Cu3Au-type TiPt₃, Ru replacing Ti, on 1 of 8 sublattice sites
functional: HSE06
remark: doubtful
mean density of states in a window of roughly ±0.4 eV centred on E_F: 0.275 states/eV per atom

L12 Fe3Pt [Pm-3m]
functional: BEEF-vdW
mean density of states in a window of roughly ±0.4 eV centred on E_F: 1.109 states/eV per atom
DOS spin polarization near E_F: -44.63 %
highest spin magnetic moment among all atomic sites: 2.639 μ_B
observed: ordered moment = 2.7 μB (ordered fcc, for Fe)

Sn₃Ge₂Si₇ [Cm, #8], neutral missing Si atom (site 3 of 7), supercell size: 36 atoms
functional: HSE06
mean density of states in a window of roughly ±0.4 eV centred on E_F: 0.077 states/eV per atom

PdPtSn [P6̄2m, #189]
functional: SCAN+rVV10
remark: doubtful
mean density of states in a window of roughly ±0.4 eV centred on E_F: 0.269 states/eV per atom

B2 PdAl [Pm3̄m, #221], Pt replacing Al, on 1 of 16 sublattice sites
functional: HSE06
mean density of states in a window of roughly ±0.4 eV centred on E_F: 0.221 states/eV per atom

In2SbTe [P4/mmm]
functional: PBEsol
mean density of states in a window of roughly ±0.4 eV centred on E_F: 0.390 states/eV per atom

MnFe3Ni8 [F222], Mo substituting for Fe (next to 12 Ni), 1 in 9
functional: PBEsol
mean density of states in a window of roughly ±0.4 eV centred on E_F: 1.098 states/eV per atom
DOS spin polarization near E_F: -23.71 %
total magnetization of the cell: 41.63 μ_B
highest spin magnetic moment among all atomic sites: 2.805 μ_B

Au₂InSn₃ [P6̄m2, #187]
functional: WC
mean density of states in a window of roughly ±0.4 eV centred on E_F: 0.452 states/eV per atom

Ti₃MoGa₂ [P4/mmm, #123], In replacing Ga, on 1 of 8 sublattice sites
functional: PBEsol
mean density of states in a window of roughly ±0.4 eV centred on E_F: 0.721 states/eV per atom

Sr₅Ge₂Si [I4/mcm, #140], neutral N interstitial, supercell size: 32 atoms
functional: SG4
mean density of states in a window of roughly ±0.4 eV centred on E_F: 0.628 states/eV per atom

Sc₃Ru₂In₃ [P6̄2m, #189], Ga replacing In, on 1 of 9 sublattice sites
functional: r2SCAN
mean density of states in a window of roughly ±0.4 eV centred on E_F: 0.652 states/eV per atom

Co₃NiSiGe [Pmn2₁, #31]
functional: PBEsol
mean density of states in a window of roughly ±0.4 eV centred on E_F: 0.876 states/eV per atom
DOS spin polarization near E_F: -22.41 %
highest spin magnetic moment among all atomic sites: 0.595 μ_B

Sc₂NO [R3̄m, #166], neutral missing O atom, supercell size: 28 atoms
functional: AM05
mean density of states in a window of roughly ±0.4 eV centred on E_F: 0.276 states/eV per atom

Ba5Ag3 [P63/mcm], La substituting for Ba (14-fold site), 1 in 20
functional: AM05
mean density of states in a window of roughly ±0.4 eV centred on E_F: 0.920 states/eV per atom

Pt₂Sn₃ [P6₃/mmc, #194], Fe replacing Pt, doped with 25% iron
functional: MS-B86bl
mean density of states in a window of roughly ±0.4 eV centred on E_F: 0.370 states/eV per atom
DOS spin polarization near E_F: -15.54 %
total magnetization of the cell: 1.905 μ_B
highest spin magnetic moment among all atomic sites: 1.982 μ_B

TiCuSb [I4/mmm, #139], neutral interstitial Cu, supercell size: 30 atoms
functional: BEEF-vdW
mean density of states in a window of roughly ±0.4 eV centred on E_F: 0.670 states/eV per atom